Relaxed structures from a DFT study of As on Ga's site near the interface of Al2O3 on cation-terminated In0.5Ga0.5As(001)

They can include metastable forms and reference structures, such as a clean host or a free molecule. Learned potentials proposed many of the starting structures, and made any amorphous part.

A periodic cell (Al58As49Ga27H2In28O98, charge +2), relaxed in r2SCAN:
262
Lattice="11.849 0 0 0 11.7451 0 0.4268 0.5867 31.418" pbc="T T T"
In 6.544 5.651 0.014
In 0.522 0.089 0.097
Ga 9.097 3.128 0.079
O 7.901 10.573 0.147
Ga 2.687 3.331 0.247
In 11.437 6.599 0.271
In 6.154 0.047 0.463
Ga 2.954 9.144 0.869
Ga 9.005 9.265 0.873
As 4.404 4.764 1.512
As 7.663 1.813 1.649
As 10.264 4.706 1.653
As 1.715 1.684 1.836
As 1.562 7.462 1.831
As 7.549 7.473 1.758
As 10.576 10.783 1.891
As 4.444 10.631 2.015
In 0.068 3.232 3.114
In 5.945 3.282 3.065
Ga 9.045 0.382 3.219
Ga 3.122 6.093 3.193
Ga 8.904 6.078 3.241
In 6.025 8.975 3.293
In 0.113 9.121 3.319
Ga 3.034 0.361 3.4
As 1.705 4.65 4.636
As 7.66 10.561 4.626
As 4.484 1.822 4.718
As 10.327 1.862 4.713
As 7.535 4.645 4.692
As 4.349 7.612 4.737
As 10.312 7.59 4.673
As 1.705 10.568 4.796
In 6.06 0.272 6.124
In 0.115 6.152 6.106
Ga 8.981 9.099 6.126
In 11.908 0.337 6.154
Ga 3.058 3.239 6.152
Ga 8.94 3.255 6.176
In 5.997 6.161 6.164
Ga 3.047 9.108 6.226
As 1.684 1.785 7.631
As 7.605 1.762 7.642
As 4.396 4.705 7.639
As 10.339 4.722 7.613
As 1.659 7.633 7.642
As 7.599 7.66 7.62
As 4.433 10.597 7.637
As 10.32 10.584 7.612
Ga 3.048 0.315 9.08
Ga 8.975 0.304 9.084
In 6.001 3.24 9.089
In 11.922 3.249 9.088
Ga 3.034 6.173 9.074
Ga 8.986 6.199 9.061
In 6.003 9.119 9.1
In 11.904 9.12 9.08
As 7.619 4.733 10.539
As 1.652 10.6 10.547
As 4.394 1.794 10.574
As 10.335 1.774 10.575
As 1.658 4.746 10.559
As 4.396 7.621 10.552
As 10.33 7.645 10.581
As 7.6 10.6 10.564
Ga 2.992 9.084 11.949
In 6.044 0.369 12.015
Ga 3.02 3.286 11.99
Ga 8.983 3.283 12
In 6.026 6.186 12.016
Ga 8.942 9.115 11.996
In 11.939 0.327 12.053
In 11.945 6.203 12.063
As 4.377 10.566 13.338
As 1.643 1.895 13.501
As 7.611 1.88 13.515
As 4.422 4.717 13.484
As 10.329 4.741 13.533
As 7.6 7.658 13.527
As 10.296 10.561 13.473
As 1.672 7.689 13.569
Ga 3.047 0.31 14.725
Ga 9.005 0.37 14.869
Ga 3.091 6.18 14.933
In 5.911 9.143 14.852
In 5.975 3.298 15.028
Ga 8.964 6.187 14.998
In 11.785 9.066 15.012
In 11.863 3.291 15.072
As 1.571 10.762 16.187
As 4.53 1.489 16.289
As 7.375 10.827 16.294
As 1.809 4.708 16.435
As 10.321 1.686 16.49
As 4.478 7.669 16.486
As 7.657 4.673 16.551
As 10.358 7.494 16.655
As 8.863 9.28 17.398
Ga 2.846 9.189 17.463
Ga 3.051 2.859 17.593
In 6.493 6.62 17.834
In 0.32 0.511 17.955
Ga 8.845 2.896 18.014
O 1.429 8.178 18.237
In 6.036 0.491 18.305
O 9.714 10.417 18.355
In 1.215 6.11 18.533
O 7.673 8.464 18.503
O 1.624 2.07 18.556
O 7.837 1.505 18.905
O 4.256 3.379 18.919
H 9.579 3.719 19.099
O 2.81 10.152 19.145
O 3.177 6.082 19.545
O 4.385 0.759 19.647
O 5.913 5.914 19.73
Al 1.341 9.178 19.687
O 0.778 4.491 19.827
Al 4.453 4.885 19.754
O 5.765 10.281 19.751
O 11.796 11.668 19.925
Al 1.196 2.825 20.088
Al 7.211 9.322 20.062
Al 10.229 10.627 20.066
O 11.463 9.285 20.205
Al 4.084 10.847 20.204
Al 4.403 2.321 20.615
O 12.073 6.839 20.552
Al 8.033 1.493 20.713
O 11.498 2.431 20.849
O 8.802 9.687 20.839
O 6.313 2.344 20.888
O 9.61 0.461 21.01
O 2.296 8.421 20.99
O 2.598 2.82 21.143
Al 2.972 6.836 21.109
O 4.613 4.107 21.335
Al 0.488 5.33 21.33
O 6.996 8.052 21.259
Al 6.062 6.58 21.389
O 8.646 3.055 21.534
Al 11.337 8.106 21.489
Al 11.495 0.755 21.586
O 3.285 10.653 21.856
O 7.359 11.998 21.894
Al 10.357 3.231 22
Al 6.926 3.65 21.982
O 4.455 6.84 22.018
O 2.113 5.602 22.076
O 4.363 1.246 22.202
O 10.903 4.904 22.263
O 1.269 0.853 22.428
O 6.912 5.39 22.371
O 9.919 7.497 22.353
Al 8.403 8.523 22.374
Al 3.087 4.036 22.468
Al 2.271 9.284 22.558
Al 6.016 1.095 22.671
O 0.461 8.912 22.719
Al 8.986 11.491 22.727
O 10.883 11.246 22.818
Al 2.931 12.141 22.846
O 11.04 2.248 23.288
O 6.614 2.666 23.402
Al 10.218 6.11 23.524
O 8.624 9.912 23.509
O 1.585 3.71 23.608
O 2.987 8.112 23.677
Al 1.052 2.016 23.82
O 4.184 4.676 23.752
O 7.693 7.658 23.796
Al 11.872 10.224 23.849
Al 3.829 6.506 23.869
O 8.907 1.074 23.951
Al 7.181 6.009 24.088
O 1.867 10.356 24.107
O 8.916 5.182 24.222
O 2.829 1.3 24.378
O 11.765 6.366 24.391
O 6.221 12.16 24.384
Al 7.412 1.696 24.632
O 5.387 6.825 24.649
Al 1.18 5.094 24.719
Al 10.332 1.662 24.963
Al 8.264 8.931 25.02
Al 2.472 8.987 25.135
O 12.107 1.348 25.241
O 2.628 5.941 25.229
O 11.048 9.575 25.245
Al 5.079 4.473 25.258
O 6.807 4.737 25.263
O 6.428 9.526 25.33
O 9.561 7.528 25.465
Al 8.557 4.133 25.701
Al 11.471 7.771 25.693
O 10.284 3.358 25.775
Al 3.716 1.393 25.917
Al 5.465 8.15 25.853
Al 6.12 11.179 25.877
O 4.692 2.91 26.006
O 7.908 2.491 26.052
O 1.293 8.315 26.216
O 3.798 8.711 26.234
O 1.061 4.278 26.299
O 9.771 12.229 26.313
O 4.598 11.732 26.541
O 8.637 9.665 26.638
Al 10.32 10.494 26.724
Al 0.767 1.01 26.867
O 4.55 5.301 26.851
Al 2.645 5.071 27.015
Al 9.424 6.642 27.011
O 11.189 6.559 27.029
O 6.604 7.436 27.04
O 2.42 1.449 27.143
Al 11.449 3.647 27.107
O 12.134 11.138 27.089
O 8.747 5.044 27.233
O 6.98 12.038 27.207
Al 8.484 1.277 27.417
Al 2.65 8.056 27.618
Al 4.882 3.622 27.77
O 11.569 2.041 27.873
O 1.946 6.422 27.97
Al 7.652 8.817 27.997
Al 5.624 6.31 28.101
O 3.129 3.776 28.204
O 10.839 9.436 28.217
Al 12.134 6.192 28.448
O 4.199 7.501 28.423
O 8.898 7.463 28.41
O 6.055 9.682 28.367
Al 5.443 12.058 28.376
O 4.94 2.051 28.503
O 8.747 2.676 28.539
O 6.273 4.607 28.47
Al 0.402 10.364 28.639
Al 8.022 4.24 28.72
O 11.777 4.479 28.688
O 1.998 9.474 28.7
Al 3.106 1.916 28.783
O 9.276 12.059 28.861
O 3.73 11.863 29.149
Al 10.654 1.343 29.271
Al 5.232 8.543 29.413
Al 9.997 8.454 29.454
O 8.44 9.488 29.484
O 6.258 7.116 29.706
O 11.447 7.172 29.671
O 11.813 11.723 29.742
Al 3.055 10.434 29.777
Al 8.115 11.142 29.811
O 6.541 11.968 29.84
O 1.734 2.111 29.924
Al 0.66 3.525 30.036
O 8.345 4.772 30.428
O 10.913 2.658 30.565
O 4.227 9.352 30.584
H 4.14 3.261 30.686
O 1.509 4.652 31.067
O 10.455 8.797 31.173
O 2.171 10.743 31.26

A periodic cell (Al58As49Ga27H2In28O98), relaxed in r2SCAN:
262
Lattice="11.849 0 0 0 11.7451 0 0.4268 0.5867 31.418" pbc="T T T"
In 6.531 5.662 0.014
In 0.521 0.098 0.103
Ga 9.085 3.133 0.066
O 7.897 10.585 0.143
Ga 2.686 3.329 0.253
In 11.426 6.607 0.264
In 6.148 0.052 0.47
Ga 2.948 9.146 0.869
Ga 8.992 9.27 0.872
As 4.409 4.752 1.522
As 10.267 4.699 1.645
As 7.669 1.811 1.652
As 1.722 1.679 1.844
As 1.564 7.454 1.825
As 7.552 7.468 1.767
As 10.579 10.77 1.896
As 4.447 10.618 2.021
In 0.068 3.224 3.128
In 5.955 3.273 3.086
Ga 9.05 0.369 3.231
Ga 3.125 6.081 3.204
Ga 8.914 6.065 3.251
In 6.028 8.966 3.314
In 0.118 9.104 3.333
Ga 3.039 0.344 3.414
As 1.717 4.63 4.645
As 7.669 10.546 4.64
As 4.499 1.796 4.728
As 10.34 1.838 4.724
As 7.556 4.626 4.707
As 4.362 7.587 4.749
As 10.333 7.557 4.686
As 1.719 10.542 4.81
In 0.135 6.119 6.146
Ga 8.994 9.067 6.14
In 6.07 0.247 6.162
In 11.919 0.307 6.182
Ga 3.072 3.211 6.172
Ga 8.957 3.225 6.207
In 6.016 6.138 6.191
Ga 3.062 9.077 6.255
As 1.705 1.749 7.644
As 4.421 4.667 7.649
As 10.367 4.675 7.645
As 7.625 7.632 7.636
As 10.34 10.532 7.62
As 7.629 1.726 7.671
As 1.689 7.595 7.673
As 4.455 10.553 7.666
Ga 8.994 0.236 9.116
Ga 3.058 0.27 9.116
In 6.028 3.217 9.128
In 11.943 3.187 9.141
Ga 3.078 6.129 9.116
Ga 9.018 6.169 9.094
In 11.918 9.074 9.121
In 6.034 9.079 9.152
As 4.428 1.739 10.579
As 10.369 1.666 10.597
As 1.69 4.699 10.575
As 7.654 4.712 10.558
As 4.46 7.559 10.598
As 10.356 7.602 10.625
As 7.645 10.534 10.621
As 1.661 10.551 10.576
Ga 3.054 3.227 12.007
Ga 9.017 3.211 11.984
Ga 3.019 9.024 11.971
In 6.066 0.315 12.055
In 6.138 6.183 12.122
In 11.988 6.155 12.11
Ga 8.981 9.05 12.114
In 11.917 11.943 12.157
As 4.409 10.491 13.345
As 1.67 1.807 13.479
As 7.641 1.849 13.503
As 10.392 4.607 13.492
As 4.484 4.664 13.461
As 1.715 7.648 13.594
As 7.727 7.59 13.704
As 10.319 10.434 13.654
Ga 3.058 11.978 14.73
Ga 8.956 0.341 14.944
Ga 3.159 6.124 14.921
In 5.979 9.166 14.93
In 5.976 3.221 15.044
In 11.97 3.252 15.084
Ga 9.188 5.977 15.136
In 11.78 8.802 15.226
As 1.575 10.672 16.184
As 4.483 1.46 16.292
As 1.914 4.654 16.42
As 7.219 10.997 16.357
As 10.355 1.683 16.48
As 4.538 7.614 16.483
As 7.648 4.602 16.572
As 10.522 7.117 16.857
As 8.845 9.416 17.282
Ga 2.883 9.109 17.461
Ga 3.069 2.859 17.577
In 6.62 6.666 17.843
In 0.354 0.489 17.929
Ga 8.873 2.896 18.012
In 0.732 6.091 18.238
O 1.478 8.095 18.219
In 6.001 0.564 18.316
O 9.607 10.54 18.378
O 1.627 2.076 18.548
O 7.642 8.528 18.465
O 7.829 1.556 18.923
O 4.308 3.325 18.921
H 9.646 3.712 19.081
O 2.811 10.084 19.144
O 3.243 6.019 19.489
O 4.324 0.732 19.643
O 0.726 4.542 19.733
Al 4.512 4.867 19.704
O 5.991 5.887 19.724
Al 1.343 9.076 19.652
O 5.756 10.289 19.799
O 11.761 11.734 19.909
Al 1.171 2.888 20.035
Al 7.229 9.346 20.023
Al 10.216 10.673 20.025
O 11.476 9.338 20.167
Al 4.067 10.813 20.192
O 11.979 6.89 20.516
Al 4.361 2.296 20.583
Al 8.021 1.518 20.721
O 6.267 2.26 20.896
O 11.497 2.484 20.853
O 8.815 9.715 20.861
O 9.603 0.511 21.029
Al 2.988 6.793 20.994
O 2.278 8.371 20.988
O 2.593 2.899 21.092
Al 0.467 5.382 21.235
O 7.001 8.082 21.248
O 4.708 4.085 21.329
Al 6.062 6.614 21.36
Al 11.484 0.79 21.547
O 8.58 3.102 21.522
Al 11.284 8.16 21.452
O 3.246 10.643 21.848
Al 6.753 3.692 21.923
O 7.361 12.01 21.914
Al 10.31 3.266 21.968
O 2.094 5.609 22.01
O 4.442 6.855 21.987
O 4.309 1.251 22.199
O 10.9 4.934 22.215
O 1.254 0.9 22.41
Al 3.079 4.068 22.429
O 6.891 5.428 22.37
O 9.896 7.532 22.359
Al 8.385 8.566 22.37
Al 2.244 9.265 22.523
Al 5.986 1.123 22.616
O 0.429 8.938 22.697
Al 8.983 11.521 22.718
O 10.882 11.303 22.829
Al 2.893 12.126 22.849
O 11.012 2.328 23.294
O 6.549 2.707 23.374
Al 10.229 6.111 23.461
O 8.626 9.947 23.523
O 1.597 3.736 23.601
O 4.172 4.711 23.718
O 2.971 8.135 23.675
Al 1.024 2.057 23.792
Al 3.822 6.54 23.815
O 7.671 7.7 23.804
Al 11.857 10.249 23.828
O 8.891 1.112 23.944
Al 7.19 6.037 24.061
O 1.846 10.377 24.091
O 8.924 5.23 24.223
O 6.196 0.459 24.37
O 2.804 1.299 24.38
O 11.744 6.387 24.384
Al 7.384 1.75 24.579
O 5.36 6.848 24.644
Al 1.171 5.119 24.694
Al 10.313 1.706 24.942
Al 8.256 8.966 25.019
Al 2.453 9.013 25.119
O 12.09 1.398 25.228
Al 5.064 4.526 25.23
O 6.798 4.778 25.248
O 2.62 5.959 25.211
O 11.042 9.606 25.237
O 6.412 9.565 25.335
O 9.537 7.587 25.497
Al 8.542 4.168 25.691
Al 11.445 7.793 25.678
O 10.261 3.39 25.791
Al 5.449 8.18 25.833
Al 3.709 1.424 25.897
Al 6.115 11.228 25.857
O 7.886 2.521 26.018
O 4.667 2.959 25.987
O 1.277 8.339 26.208
O 3.781 8.744 26.227
O 9.766 0.521 26.308
O 1.046 4.31 26.285
O 4.597 11.773 26.543
O 8.622 9.715 26.64
Al 10.311 10.528 26.704
Al 0.764 1.043 26.84
O 4.537 5.338 26.841
Al 2.632 5.101 26.987
O 11.171 6.577 27.023
Al 9.406 6.672 27.011
O 6.582 7.477 27.041
O 2.415 1.474 27.134
Al 11.443 3.674 27.099
O 12.128 11.172 27.076
O 8.716 5.081 27.229
O 6.974 12.066 27.209
Al 8.471 1.316 27.393
Al 2.64 8.083 27.6
Al 4.863 3.655 27.747
O 11.573 2.067 27.869
O 1.939 6.448 27.956
Al 7.642 8.859 27.988
Al 5.604 6.342 28.09
O 3.111 3.807 28.19
O 10.836 9.462 28.204
Al 12.128 6.216 28.432
O 4.185 7.533 28.421
O 8.883 7.493 28.414
O 6.051 9.715 28.387
Al 5.44 12.092 28.366
O 4.929 2.085 28.487
O 8.694 2.71 28.516
O 6.246 4.642 28.468
Al 0.404 10.385 28.617
Al 7.992 4.272 28.709
O 11.775 4.503 28.685
O 1.997 9.503 28.691
Al 3.098 1.943 28.769
O 9.276 12.102 28.861
O 3.729 11.891 29.15
Al 10.678 1.346 29.262
Al 9.992 8.485 29.443
Al 5.224 8.566 29.412
O 8.444 9.53 29.472
O 6.239 7.133 29.712
O 11.449 7.199 29.659
O 11.823 11.731 29.739
Al 3.053 10.459 29.774
Al 8.113 11.181 29.804
O 6.537 12.007 29.84
O 1.729 2.126 29.918
Al 0.658 3.542 30.028
O 8.332 4.787 30.423
O 10.909 2.67 30.55
O 4.219 9.371 30.583
H 4.131 3.264 30.681
O 1.51 4.656 31.071
O 10.442 8.805 31.167
O 2.171 10.756 31.261

A periodic cell (Al58As49Ga27H2In28O98, charge -1, net moment 1 μB), relaxed in r2SCAN:
262
Lattice="11.849 0 0 0 11.7451 0 0.4268 0.5867 31.418" pbc="T T T"
In 0.461 0.13 0.05
Ga 9.144 3.136 0.082
O 7.909 10.621 0.132
Ga 2.674 3.401 0.317
In 11.42 6.596 0.301
In 6.157 0.072 0.459
Ga 2.904 9.171 0.869
Ga 8.97 9.278 0.891
As 7.638 1.86 1.649
As 4.296 4.897 1.551
As 10.237 4.717 1.687
As 1.665 1.688 1.822
As 7.48 7.527 1.752
As 1.508 7.504 1.861
As 10.539 10.818 1.886
As 4.421 10.649 2.003
In 5.87 3.358 2.997
In 11.884 3.228 3.132
Ga 8.985 0.386 3.217
Ga 3.007 6.085 3.249
Ga 8.835 6.125 3.223
In 5.995 8.995 3.309
In 0.051 9.157 3.323
Ga 2.996 0.371 3.382
As 4.459 1.838 4.685
As 10.29 1.843 4.717
As 1.63 4.632 4.7
As 7.497 4.643 4.671
As 4.307 7.612 4.742
As 10.274 7.589 4.673
As 7.62 10.569 4.656
As 1.685 10.563 4.796
In 6.008 0.281 6.117
In 11.893 6.139 6.131
Ga 8.938 9.076 6.129
In 11.876 0.315 6.156
Ga 3.026 3.209 6.156
Ga 8.895 3.238 6.165
In 5.957 6.144 6.153
Ga 3.018 9.088 6.233
As 1.668 1.741 7.636
As 7.58 1.729 7.638
As 4.377 4.664 7.635
As 10.299 4.68 7.622
As 1.63 7.596 7.64
As 7.575 7.615 7.623
As 10.303 10.53 7.607
As 4.413 10.57 7.635
Ga 8.949 0.24 9.067
Ga 3.027 0.263 9.091
In 5.975 3.191 9.093
In 11.893 3.196 9.086
Ga 3.005 6.122 9.065
Ga 8.957 6.142 9.073
In 5.975 9.074 9.096
In 11.877 9.062 9.094
As 10.335 1.667 10.549
As 7.622 4.646 10.532
As 4.378 7.554 10.535
As 1.648 10.524 10.543
As 4.39 1.721 10.579
As 1.648 4.678 10.551
As 10.319 7.569 10.592
As 7.586 10.534 10.556
In 6.032 0.282 12.038
Ga 8.976 3.15 11.975
Ga 3.009 3.21 11.991
In 6.032 6.116 11.975
Ga 2.983 9.005 11.958
Ga 8.927 9.043 12.005
In 11.937 6.11 12.081
In 11.928 11.966 12.059
As 4.473 4.614 13.437
As 4.373 10.465 13.351
As 1.65 1.78 13.489
As 7.628 1.766 13.524
As 10.338 4.562 13.48
As 7.579 7.567 13.491
As 10.302 10.462 13.481
As 1.673 7.607 13.572
Ga 3.045 11.946 14.758
Ga 8.954 6.021 14.891
Ga 3.184 6.118 14.873
In 5.955 9.086 14.883
Ga 8.998 11.986 14.918
In 5.94 3.132 15.037
In 11.822 3.097 15.079
In 11.711 8.889 15.052
As 1.999 4.426 16.236
As 1.514 10.649 16.18
As 4.607 1.263 16.345
As 7.507 10.616 16.334
As 7.632 4.552 16.481
As 10.292 7.207 16.526
As 4.489 7.595 16.488
As 10.361 1.508 16.577
Ga 2.81 9.115 17.497
As 9.123 9.14 17.522
Ga 3.197 2.695 17.628
In 6.61 6.581 17.76
Ga 8.893 2.886 17.991
In 0.49 0.397 18.11
In 1.59 5.859 18.244
O 1.492 7.903 18.177
O 7.708 8.28 18.447
In 6.25 12.019 18.383
O 1.666 2.117 18.611
O 7.863 1.611 18.948
O 4.375 3.365 18.927
H 9.674 3.79 18.98
O 2.659 10.079 19.095
O 8.41 10.636 19.437
O 3.375 6.041 19.517
O 4.4 0.709 19.61
O 5.601 10.139 19.614
Al 4.671 4.874 19.749
O 6.086 5.971 19.742
Al 1.092 8.668 19.709
O 0.815 4.696 19.792
Al 7.208 9.417 19.813
O 11.326 9.38 19.819
O 11.612 11.811 20.01
Al 1.207 2.99 20.087
Al 3.958 10.789 20.095
Al 10.07 10.78 20.16
Al 4.44 2.273 20.575
O 12.017 7.209 20.631
Al 8.052 1.527 20.77
O 11.514 2.582 20.815
O 6.315 2.255 20.919
O 2.39 8.39 20.936
Al 3.176 6.873 21.05
O 2.671 2.977 21.08
O 9.617 0.635 21.218
Al 0.515 5.639 21.244
O 7.224 8.283 21.213
O 4.82 4.107 21.344
Al 6.262 6.773 21.358
Al 10.977 8.494 21.418
O 8.599 3.181 21.504
O 9.584 9.704 21.523
Al 11.441 0.928 21.683
O 3.227 10.69 21.803
Al 10.338 3.366 21.93
Al 6.778 3.736 21.924
O 7.368 11.972 21.938
O 2.198 5.704 21.99
O 4.627 6.964 21.993
O 4.342 1.278 22.183
O 10.992 5.013 22.177
O 6.99 5.494 22.344
O 1.291 0.984 22.389
Al 3.129 4.12 22.433
O 9.905 7.483 22.475
Al 8.487 8.645 22.541
O 0.389 9.201 22.503
Al 2.212 9.318 22.459
Al 6.019 1.138 22.624
Al 9.008 11.532 22.84
Al 2.919 12.169 22.815
O 10.894 11.535 23.128
O 11.059 2.383 23.231
O 6.552 2.75 23.374
Al 10.317 6.104 23.479
O 1.653 3.797 23.594
O 2.919 8.134 23.621
O 4.217 4.777 23.699
O 8.549 10.026 23.741
Al 1.1 2.111 23.802
Al 3.845 6.587 23.841
O 7.635 7.728 23.85
Al 11.874 10.313 23.863
O 8.851 1.232 23.956
Al 7.316 6.027 24.045
O 1.858 10.382 24.095
O 9.003 5.209 24.206
O 6.187 0.502 24.38
O 2.844 1.339 24.358
O 11.804 6.403 24.419
Al 7.347 1.82 24.625
Al 1.227 5.144 24.732
O 5.331 6.838 24.742
Al 10.364 1.675 24.868
Al 2.452 9.011 25.099
Al 8.202 8.96 25.139
O 12.144 1.462 25.221
Al 5.104 4.648 25.242
O 6.861 4.804 25.231
O 11.069 9.572 25.24
O 2.679 5.973 25.251
O 6.383 9.559 25.409
O 9.522 7.576 25.549
O 10.295 3.363 25.747
Al 8.607 4.153 25.676
Al 11.455 7.798 25.713
Al 6.103 11.24 25.843
Al 3.741 1.474 25.888
Al 5.437 8.172 25.925
O 4.698 3.024 25.958
O 7.869 2.55 26.086
O 9.794 0.489 26.239
O 1.296 8.33 26.208
O 3.771 8.774 26.216
O 1.086 4.319 26.298
O 4.599 11.801 26.535
O 8.631 9.701 26.726
Al 10.323 10.511 26.718
Al 0.787 1.053 26.835
O 4.595 5.359 26.899
Al 2.675 5.115 27.031
O 2.44 1.501 27.12
Al 11.464 3.671 27.077
O 11.199 6.586 27.051
Al 9.434 6.662 27.058
O 6.638 7.47 27.072
O 12.139 11.179 27.058
O 8.811 5.038 27.216
O 6.979 12.059 27.183
Al 8.512 1.246 27.337
Al 2.645 8.106 27.602
Al 4.925 3.659 27.735
O 11.596 2.074 27.846
O 1.961 6.461 27.982
Al 5.678 6.323 28.131
Al 7.663 8.825 28.064
O 3.168 3.815 28.199
O 10.861 9.453 28.222
O 6.367 4.586 28.432
O 4.217 7.558 28.385
Al 5.455 12.095 28.36
O 4.959 2.085 28.465
O 8.942 2.62 28.485
Al 12.151 6.213 28.464
O 8.912 7.463 28.469
O 6.082 9.697 28.452
Al 0.397 10.429 28.626
Al 8.126 4.175 28.664
O 11.797 4.496 28.674
O 1.996 9.532 28.682
Al 3.126 1.959 28.763
O 9.274 12.009 28.782
O 3.755 11.897 29.145
Al 10.554 1.445 29.192
Al 5.225 8.543 29.452
Al 10.025 8.476 29.482
O 8.464 9.493 29.539
O 6.231 7.099 29.732
O 11.476 7.198 29.691
O 11.767 11.79 29.702
Al 3.057 10.474 29.769
Al 8.117 11.156 29.796
O 6.564 12.03 29.822
O 1.759 2.137 29.9
Al 0.676 3.537 30.022
O 8.537 4.7 30.302
O 10.943 2.661 30.565
O 4.189 9.361 30.593
H 4.117 3.308 30.748
O 1.489 4.676 31.068
O 10.457 8.807 31.209
O 2.149 10.79 31.238
In 7.038 6.11 31.415
